polar orthorhombic (Pca21) HfO2 with Y on 6.25% of the cation sites and compensating vacancies on 1.56% of the O sites, (111) film at -1% biaxial strain, one quasi-random Hf30Y2O63 cell, single domain, axis 1 the long one and 3 along the polarization as counted from fluorite by r²SCAN+rVV10 → clamped-ion piezoelectric constant e33 0.58 C/m², internal-strain part of the piezoelectric constant e33 -2.00 C/m², clamped-ion elastic constant C33 454 GPa
wurtzite GaN with 16.7% In on the cation sublattice, zero stress, one Ga40In8N48 special quasirandom structure (SQS), single-domain by r²SCAN+rVV10 → clamped-ion piezoelectric constant e33 -0.86 C/m², internal-strain part of the piezoelectric constant e33 1.75 C/m², clamped-ion elastic constant C33 433 GPa
Mg and Si co-doped wurtzite GaN (8.33% and 8.33% of cation sites, respectively), single-domain (0001) epitaxial film, -2% biaxial strain, alloy modeled by one Ga40Mg4Si4N48 SQS by r²SCAN+rVV10 → clamped-ion piezoelectric constant e33 -0.86 C/m², internal-strain part of the piezoelectric constant e33 1.43 C/m², clamped-ion elastic constant C33 500 GPa
polar orthorhombic (Pca21) HfO2 with Ca on 6.25% of the cation sites and compensating vacancies on 3.12% of the O sites, (001) film at 0% biaxial strain, one quasi-random Hf30Ca2O62 cell, single domain, axis 1 the long one and 3 along the polarization as counted from fluorite by r²SCAN+rVV10 → clamped-ion piezoelectric constant e33 0.53 C/m², internal-strain part of the piezoelectric constant e33 -1.72 C/m², clamped-ion elastic constant C33 432 GPa
Mg and Zr co-doped wurtzite AlN (16.7% and 16.7% of cation sites, respectively), single-domain (0001) epitaxial film, -2% biaxial strain, alloy modeled by one Al32Mg8Zr8N48 SQS by r²SCAN+rVV10 → clamped-ion piezoelectric constant e33 -0.60 C/m², internal-strain part of the piezoelectric constant e33 2.40 C/m², clamped-ion elastic constant C33 421 GPa
polar Pca2₁ phase of ZrO2 with 6.25 cat.% Ti, ε_biax = +2%, (001) film, one Zr30Ti2O64 SQS, monodomain, axes: 1 long, 3 along P (P = 0 in fluorite) by r²SCAN+rVV10 → clamped-ion piezoelectric constant e33 0.60 C/m², internal-strain part of the piezoelectric constant e33 -2.88 C/m², clamped-ion elastic constant C33 410 GPa
wurtzite AlN with B on 16.7% of the cation sites and Y on 16.7% of the cation sites, stress-free, one quasi-random Al32B8Y8N48 cell, single domain by r²SCAN+rVV10 → clamped-ion piezoelectric constant e33 -0.45 C/m², internal-strain part of the piezoelectric constant e33 2.27 C/m², clamped-ion elastic constant C33 442 GPa
Hf0.5Zr0.5O2, polar orthorhombic Pca21 structure, O sublattice 1.56% vacant with no charge compensation, ε_biax = -2%, (111) film, one Hf16Zr16O63 SQS, monodomain, axes: 1 long, 3 along P (P = 0 in fluorite) by r²SCAN+rVV10 → clamped-ion piezoelectric constant e33 0.64 C/m², internal-strain part of the piezoelectric constant e33 -2.82 C/m², clamped-ion elastic constant C33 450 GPa
wurtzite Al0.75Sc0.25N with 8.33% B on the cation sublattice, single-domain (0001) epitaxial film, -3% biaxial strain, alloy modeled by one Al32Sc12B4N48 SQS by r²SCAN+rVV10 → clamped-ion piezoelectric constant e33 -0.70 C/m², internal-strain part of the piezoelectric constant e33 2.18 C/m², clamped-ion elastic constant C33 462 GPa
wurtzite BeO with 4.17% Zn on the cation sublattice, zero stress, one Be46Zn2O48 special quasirandom structure (SQS), single-domain by r²SCAN+rVV10 → clamped-ion piezoelectric constant e33 -0.59 C/m², internal-strain part of the piezoelectric constant e33 0.93 C/m², clamped-ion elastic constant C33 514 GPa
wurtzite GaN with B on 16.7% of the cation sites, (0001) film at +2% biaxial strain, one quasi-random Ga40B8N48 cell, single domain by r²SCAN+rVV10 → clamped-ion piezoelectric constant e33 -0.79 C/m², internal-strain part of the piezoelectric constant e33 1.74 C/m², clamped-ion elastic constant C33 495 GPa
wurtzite GaN with 33.3% Y on the cation sublattice, single-domain (0001) epitaxial film, +3% biaxial strain, alloy modeled by one Ga32Y16N48 SQS by r²SCAN+rVV10 → clamped-ion piezoelectric constant e33 -0.63 C/m², internal-strain part of the piezoelectric constant e33 2.85 C/m², clamped-ion elastic constant C33 316 GPa
polar orthorhombic (Pca21) ZrO2 with Sm on 6.25% of the cation sites and compensating vacancies on 1.56% of the O sites, fully relaxed (zero stress), one Zr30Sm2O63 SQS realization, single ferroelectric domain, Voigt axes 1 ∥ long lattice vector and 3 ∥ P counted from fluorite by r²SCAN+rVV10 → clamped-ion piezoelectric constant e33 0.61 C/m², internal-strain part of the piezoelectric constant e33 -2.30 C/m², clamped-ion elastic constant C33 413 GPa
Ca and Si co-doped wurtzite AlN (16.7% and 16.7% of cation sites, respectively), single-domain (0001) epitaxial film, +3% biaxial strain, alloy modeled by one Al32Ca8Si8N48 SQS by r²SCAN+rVV10 → clamped-ion piezoelectric constant e33 -0.34 C/m², internal-strain part of the piezoelectric constant e33 2.03 C/m², clamped-ion elastic constant C33 391 GPa
wurtzite GaN with Sc on 25% of the cation sites, (0001) film at 0% biaxial strain, one quasi-random Ga36Sc12N48 cell, single domain by r²SCAN+rVV10 → clamped-ion piezoelectric constant e33 -0.88 C/m², internal-strain part of the piezoelectric constant e33 2.40 C/m², clamped-ion elastic constant C33 383 GPa
polar orthorhombic (Pca21) ZrO2 with Y on 3.12% of the cation sites and Nb on 3.12% of the cation sites, stress-free, one quasi-random Zr30YNbO64 cell, single domain, axis 1 the long one and 3 along the polarization as counted from fluorite by r²SCAN+rVV10 → clamped-ion piezoelectric constant e33 0.66 C/m², internal-strain part of the piezoelectric constant e33 -2.36 C/m², clamped-ion elastic constant C33 421 GPa
wurtzite AlN with Hf on 4.17% of the cation sites and C on 4.17% of the anion sites, zero stress, one Al46Hf2C2N46 special quasirandom structure (SQS), single-domain by r²SCAN+rVV10 → clamped-ion piezoelectric constant e33 -0.41 C/m², internal-strain part of the piezoelectric constant e33 2.36 C/m², clamped-ion elastic constant C33 456 GPa
layer-ordered wurtzite AlN with La on 8.33% of cation sites, filling one basal plane after the next adjacent one, monodomain state, Al44La4N48 cell at its equilibrium lattice parameters by r²SCAN+rVV10 → clamped-ion piezoelectric constant e33 -0.51 C/m², internal-strain part of the piezoelectric constant e33 2.10 C/m², clamped-ion elastic constant C33 429 GPa
polar Pca2₁ HfO2 with cation-site fractions of 6.25% Sc and 6.25% Ta, fully relaxed (zero stress), one Hf28Sc2Ta2O64 SQS realization, single ferroelectric domain, Voigt axes 1 ∥ long lattice vector and 3 ∥ P counted from fluorite by r²SCAN+rVV10 → clamped-ion piezoelectric constant e33 0.63 C/m², internal-strain part of the piezoelectric constant e33 -2.01 C/m², clamped-ion elastic constant C33 455 GPa
In-doped wurtzite AlN (16.7% of cations replaced), dopants in full columns along [0001], monodomain state, Al40In8N48 cell at its equilibrium lattice parameters by r²SCAN+rVV10 → clamped-ion piezoelectric constant e33 -0.51 C/m², internal-strain part of the piezoelectric constant e33 1.95 C/m², clamped-ion elastic constant C33 450 GPa
wurtzite AlN with 4.17% Nd on the cation sublattice, zero stress, one Al46Nd2N48 special quasirandom structure (SQS), single-domain by r²SCAN+rVV10 → clamped-ion piezoelectric constant e33 -0.47 C/m², internal-strain part of the piezoelectric constant e33 1.99 C/m², clamped-ion elastic constant C33 454 GPa
wurtzite Al0.75Sc0.25N with 4.17% La on the cation sublattice, zero stress, one Al34Sc12La2N48 special quasirandom structure (SQS), single-domain by r²SCAN+rVV10 → clamped-ion piezoelectric constant e33 -0.55 C/m², internal-strain part of the piezoelectric constant e33 2.60 C/m², clamped-ion elastic constant C33 379 GPa
Ca and Ti co-doped wurtzite Al0.67Sc0.33N (4.17% and 4.17% of cation sites, respectively), zero stress, one Al28Sc16Ti2Ca2N48 special quasirandom structure (SQS), single-domain by r²SCAN+rVV10 → clamped-ion piezoelectric constant e33 -0.52 C/m², internal-strain part of the piezoelectric constant e33 3.11 C/m², clamped-ion elastic constant C33 348 GPa
polar orthorhombic (Pca21) HfO2 with Mn on 6.25% of the cation sites and compensating vacancies on 3.12% of the O sites, stress-free, one quasi-random Hf30Mn2O62 cell, single domain, axis 1 the long one and 3 along the polarization as counted from fluorite by r²SCAN+rVV10 → clamped-ion piezoelectric constant e33 0.56 C/m², internal-strain part of the piezoelectric constant e33 -1.71 C/m², clamped-ion elastic constant C33 434 GPa